## monoclinic Ca5N2SeS [Cm, monoclinic]
HSE06 results
E_mix (ref. Ca5N2Se2 and Ca5N2S2, both C2/m): 2.456 meV per atom